{"formula": "rutile-type ZrO2", "xc": "rigid-ion Morse (force field)", "incompressibility [GPa]": 264, "experiment": "ZrO2 (ZrO2 type, 7-coordinated, P21/c): bulk modulus = 210 GPa"}
{"formula": "BaGeO3", "sg": "Amm2", "case": "lattice fixed to that of BaSiO3", "xc": "HSE06@PBE", "calculated Eg^dir [eV]": 3.926}
{"formula": "TaCu", "sg": "P4/nmm", "xc": "DFT-PBE", "density [g/cm^3]": 13.15, "mean distance to the closest neighbouring atom [Å]": 2.667, "cell parameter a [Å]": 3.268, "c-axis length [Å]": 5.782, "⟨d⟩ from the Ta site to its 14 NNs [Å]": 2.933}
{"formula": "MoReS2Te2", "sg": "P3m1", "case": "-3% (0001) biaxial strain", "xc": "PBE+D3(BJ)", "relative change in the (0001) interplanar spacing [%]": 2.143}